Simulation summary

## monoclinic Cu3O2(AsF6) [C2/m, no. 12]
HSE06 hybrid DFT results
max abs(m) in Cu atomic spheres: 0.61 μ_B

## orthorhombic RuI2Br [Ama2, no. 40]
HSE06 hybrid DFT results
max abs(m) in Ru atomic spheres: 0.79 μ_B

## Ag2NiPO4 [Pmn21]
HSE06 hybrid DFT results
max abs(m) in Ni atomic spheres: 1.65 μ_B

## orthorhombic RbGdNiO3 [Cmcm, no. 63]
HSE06 hybrid DFT results
max abs(m) in Gd atomic spheres: 6.87 μ_B
max abs(m) in Ni atomic spheres: 1.59 μ_B

## tetragonal K3IrO4 [I4/mmm, no. 139]
HSE06 hybrid DFT results
max abs(m) in Ir atomic spheres: 0.69 μ_B
max abs(m) in O atomic spheres: 0.22 μ_B

## CeAuO [P4/nmm]
HSE06 hybrid DFT results
max abs(m) in Ce atomic spheres: 0.90 μ_B

## orthorhombic Cs2NbF6 [Cmcm, no. 63]
HSE06 hybrid DFT results
max abs(m) in Nb atomic spheres: 0.46 μ_B

## monoclinic Fe2TiO5 [C2/c, no. 15]
HSE06 hybrid DFT results
max abs(m) in Fe atomic spheres: 3.89 μ_B
max abs(m) in O atomic spheres: 0.13 μ_B